Computed values

PET-OMat-S (machine-learned potential) gives BaCoRhGe2 in I-4m2 a B0 of 61 GPa. DFT (PBEsol) gives the (100) surface of Ta8Nb5 in P-1 (15.7 Å film) a DOS within ~0.2 eV of EF of 1.285 states/eV per atom. HSE06 hybrid DFT predicts that NbW₄Mo₅ (101) in No. 123 (9.3 Å slab) has a DOS within ~0.2 eV of EF of 0.628 states/eV per atom. DFT (PBEsol) gives W₂Au₁₀ZnPd₃ in No. 38 a volume per atom of 16.1 Å³/atom. r2SCAN meta-GGA predicts that a neutral copper monovacancy (V_Cu) (site 1 of 3) in CoNiCu₃Al₅ in No. 99 (calculated in a cell of 40 atoms) has an average outward relaxation of the first-neighbor shell around the defect of -0.043 Å and a maximum host-atom displacement Δr_max of 0.104 Å. BEEF-vdW gives IrNi₄Zn₅ in No. 123 a DOS within ~0.2 eV of EF of 0.404 states/eV per atom. DFT (PBEsol) gives a neutral platinum interstitial (Ptᵢ) in Mg₂Pt₆B in No. 123 (calculated in a cell of 36 atoms) a DOS within ~0.4 eV of EF of 0.482 states/eV per atom. HSE06 hybrid DFT gives silicon at the germanium position (Si_Ge) (site 1 of 2) in Ag₄HgGe₂S₇ in No. 9 (1/4 substitution) a substitution energy E_sub of -0.98 eV. r2SCAN meta-GGA predicts that La₈AuZn₂ (110) in No. 12 (10.0 Å slab) has a ⟨dNN⟩ of 3.049 Å, a film thickness measured between the outermost atomic centers of 9.524 Å and a minimum distance between any two atoms of 2.973 Å. r2SCAN meta-GGA predicts that Ta₃W₅ (110) in No. 123 (11.3 Å slab) has a workfunction of 4.80 eV. r²SCAN+rVV10+SOC predicts that Ti4MoBi in C2/m has a DOS within ~0.4 eV of EF of 0.762 states/eV per atom. DFT-LDA predicts that Ti3RhCo4Ir4 in P2/m (remark: doubtful: it includes the strain energy of another functional's geometry) has a formation energy of -0.51 eV atom⁻¹.